HSE06 with spin–orbit coupling predicts that p-type carriers in rhombohedral MgS [R3m] has a Seebeck coefficient at 900 K and a carrier concentration of 1e+18 cm⁻³ of 826 μV K⁻¹, a Seebeck coefficient at 900 K and a carrier concentration of 1e+19 cm⁻³ of 628 μV K⁻¹, a Seebeck coefficient at 900 K and a carrier concentration of 1e+20 cm⁻³ of 431 μV K⁻¹ and a Seebeck coefficient at 900 K and a carrier concentration of 1e+21 cm⁻³ of 243 μV K⁻¹. r2SCAN with spin–orbit coupling gives holes in W3Se2S4 [P3m1] (remark: The undoped crystal's own electrons and holes change the coefficient by 10 μV/K or more up to 10¹⁹ per cm³ at 900 K, and the second set's often at heavier doping and lower temperature too. Those values hang on the gap, and on giving electrons and holes the same relaxation time. r2SCAN usually makes a gap too narrow. HSE06 gives these bands a gap of 1.06 eV) a Seebeck coefficient at 900 K and a carrier concentration of 1e+18 cm⁻³ of 140 μV K⁻¹, a Seebeck coefficient at 900 K and a carrier concentration of 1e+19 cm⁻³ of 361 μV K⁻¹, a Seebeck coefficient at 900 K and a carrier concentration of 1e+20 cm⁻³ of 190 μV K⁻¹ and a Seebeck coefficient at 900 K and a carrier concentration of 1e+21 cm⁻³ of 91 μV K⁻¹. r2SCAN with spin–orbit coupling predicts that p-type carriers in orthorhombic GeSe3TeZr [Cmc2_1] (remark: The undoped crystal's own electrons and holes change the coefficient by 10 μV/K or more up to 10¹⁸ per cm³ at 600 K and up to 10¹⁹ at 900 K, and the second set's often at heavier doping and lower temperature too. Those values hang on the gap, and on giving electrons and holes the same relaxation time. r2SCAN usually makes a gap too narrow. HSE06 gives these bands a gap of 0.86 eV) has a Seebeck coefficient at 900 K and a carrier concentration of 1e+18 cm⁻³ of 75 μV K⁻¹, a Seebeck coefficient at 900 K and a carrier concentration of 1e+19 cm⁻³ of 303 μV K⁻¹, a Seebeck coefficient at 900 K and a carrier concentration of 1e+20 cm⁻³ of 189 μV K⁻¹ and a Seebeck coefficient at 900 K and a carrier concentration of 1e+21 cm⁻³ of 64 μV K⁻¹. r2SCAN with spin–orbit coupling predicts that electron transport in orthorhombic GaSb3SnZn [Imm2] (remark: The undoped crystal's own electrons and holes change the coefficient by 10 μV/K or more up to 10¹⁹ per cm³ at 300 K, up to 10¹⁹ at 600 K and up to 10²⁰ at 900 K, and the second set's often at heavier doping and lower temperature too. Those values hang on the gap, and on giving electrons and holes the same relaxation time. r2SCAN can close a real gap) has a Seebeck coefficient at 900 K and a carrier concentration of 1e+18 cm⁻³ of -98 μV K⁻¹, a Seebeck coefficient at 900 K and a carrier concentration of 1e+19 cm⁻³ of -117 μV K⁻¹, a Seebeck coefficient at 900 K and a carrier concentration of 1e+20 cm⁻³ of -157 μV K⁻¹ and a Seebeck coefficient at 900 K and a carrier concentration of 1e+21 cm⁻³ of -61 μV K⁻¹.